DFT results

gaseous Ta((CH3)3CNH)(N(CH3)2)3(SiH3); ωB97X-D3(BJ); electric dipole magnitude 3.48 D
gaseous triplet IrH(NH2)2(PF3)3; ωB97X-D3(BJ) (remark: a species has a lower, rearranged form; a species is a high-lying triplet, not what would really form); electric dipole magnitude 1.56 D
gaseous Al(CH3CH(CH3)O)(CH3)(PH2); ωB97X-D3(BJ); electric dipole magnitude 0.73 D
gaseous IrH(EtCp)(GeH3); ωB97X-D3(BJ); electric dipole magnitude 4.59 D
gaseous Rh(CH3S)(CO)2; ωB97X-D3(BJ); electric dipole magnitude 2.48 D
gaseous Hf(N(CH3)2)3(CH3O); ωB97X-D3(BJ); electric dipole magnitude 0.39 D
gaseous NiH(iPr-amd), name: (N,N'-diisopropylacetamidinato)hydridonickel; ωB97M-V without VV10//ωB97X-D3(BJ); permanent dipole moment (PDM) 3.46 D
gaseous RuH(C6H6)(GeH3); ωB97X-D3(BJ); electric dipole magnitude 4.92 D